Calculated properties

Compound	Space group	Case	Functional	Result
La/3-layer MgS/InP(110) stack	-	-	r²SCAN	Schottky barrier height for electrons -0.367 eV
Th2Ga	I4/mcm, tetragonal	(112)-oriented surface	DFT (PBE)	workfunction 3.26 eV